{"formula": "Cs4MgCl6", "sg": "R-3c, no. 167", "xc": "DFT (r2SCAN)", "rigidity modulus [GPa]": 9, "Young's modulus E [GPa]": 22}
{"formula": "DyRhSi", "sg": "Pnma, no. 62", "xc": "DFT (r2SCAN)", "rigidity modulus [GPa]": 65, "Young's modulus E [GPa]": 168}
{"formula": "ordered Mg0.5Hg0.25Cd0.25S", "sg": "I-42m, no. 121", "xc": "DFT (PBEsol)", "rigidity modulus [GPa]": 17, "Young's modulus E [GPa]": 47}
{"formula": "BiAs2S4", "sg": "P1, no. 1", "xc": "r²SCAN+rVV10", "rigidity modulus [GPa]": 12, "Young's modulus E [GPa]": 31}
{"formula": "Sc2BiSe", "sg": "R-3m, no. 166", "xc": "r²SCAN+rVV10", "rigidity modulus [GPa]": 46, "Young's modulus E [GPa]": 115}
{"formula": "WMn2B", "sg": "Cmcm", "xc": "r²SCAN+rVV10", "rigidity modulus [GPa]": 171, "Young's modulus E [GPa]": 420}
{"formula": "ZnCoFe4O8", "sg": "F-43m, no. 216", "observed": "Co0.5Zn0.5Fe2O4 (alloy, Fd-3m): Young's modulus 164 GPa (polycrystal, sintered, measured density 5.19 g/cm3)", "xc": "r²SCAN+U", "rigidity modulus [GPa]": 74, "Young's modulus E [GPa]": 195}
{"formula": "CuSc8Al7F48", "sg": "P-1, no. 2", "xc": "DFT (r2SCAN)", "rigidity modulus [GPa]": 39, "Young's modulus E [GPa]": 77}
{"formula": "Mn3Nb6O11", "sg": "P-3m1, no. 164", "xc": "r²SCAN+U", "rigidity modulus [GPa]": 77, "Young's modulus E [GPa]": 203}
{"formula": "Heusler Co2FeGe", "sg": "Fm-3m, no. 225", "xc": "DFT (r2SCAN)", "rigidity modulus [GPa]": 102, "Young's modulus E [GPa]": 265}
{"formula": "MgIn2Se2S2", "sg": "R-3m, no. 166", "xc": "r²SCAN+rVV10", "rigidity modulus [GPa]": 17, "Young's modulus E [GPa]": 43}
{"formula": "Ca16BiMo15O48", "sg": "P1, no. 1", "xc": "r²SCAN+U", "rigidity modulus [GPa]": 74, "Young's modulus E [GPa]": 194}
{"formula": "Ba4PtTi3O12", "sg": "P3m1, no. 156", "xc": "DFT (r2SCAN)", "rigidity modulus [GPa]": 75, "Young's modulus E [GPa]": 191}
{"formula": "LuTi7V16O32", "sg": "I-42m, no. 121", "xc": "r²SCAN+U", "rigidity modulus [GPa]": 61, "Young's modulus E [GPa]": 165}
{"formula": "BaW2TeO9", "sg": "P21, no. 4", "xc": "DFT (r2SCAN)", "rigidity modulus [GPa]": 35, "Young's modulus E [GPa]": 90}
{"formula": "SeO2", "sg": "P42/mbc, no. 135", "xc": "r²SCAN+rVV10", "rigidity modulus [GPa]": 15, "Young's modulus E [GPa]": 38}